HfNiP (space group P-6m2); r2SCAN+SOC; calculated VBM–CBM gap: 0.00 eV
trigonal CdBeZn2S4 (space group P3m1, No. 156), +2.25% [1-100]/[0001] shear strain; DFT-PBEsol; lowest zone-center optical phonon frequency (negative if imaginary): 42.84 cm^-1; average ε∞: 5.970; mean long-wavelength refractive index: 2.443
galena (lead sulphide); MVS; calculated VBM–CBM gap: 0.37 eV; vs experiment: band gap = 0.41 eV (bulk)
monoclinic InAlGa2TeSe3 (space group Cm, No. 8); r2SCAN+rVV10 (remark: doubtful: it includes the strain energy of another functional's geometry); formation energy: -0.60 eV/atom
monoclinic CoPtCu10 (space group C2/m, No. 12); vdW-DF-cx (remark: doubtful: it includes the strain energy of another functional's geometry); formation energy: 0.02 eV/atom
beta-vanadia, (001) biaxial strain, ε = +2.4%; rVV10; lowest zone-center optical phonon frequency (negative if imaginary): 57.53 cm^-1
trigonal Ti4CP2N (space group P-3m1, No. 164); HSEsol; density of states N(E) averaged over approximately EF ± 0.2 eV: 0.342 states/eV per atom
Pt2CuIn (space group Pmmm); DFT-PBEsol; formation energy: -0.33 eV/atom
hexagonal osmium monoboride (space group P-6m2, No. 187); DFT (r2SCAN); mass per unit volume: 16.10 g/cm3; average nearest-neighbor distance ⟨dNN⟩: 2.200 Å; lattice parameter a: 2.888 Å; c-axis length: 2.871 Å; mean Os-site bond distance (CN = 6): 2.200 Å; vs experiment: a = 2.876, c = 2.871 Å (WC type)
monoclinic AlBiO2 (space group C2/m, No. 12); hybrid DFT (HSE06); calculated VBM–CBM gap: 0.00 eV
orthorhombic Rb2TaNbO6 (space group Imm2, No. 44); DFT (r2SCAN); ε(0): 141.5
monoclinic TbFCl2 (space group C2/c, No. 15); DFT-PBEsol; mean atomic volume: 20.4 Å³/atom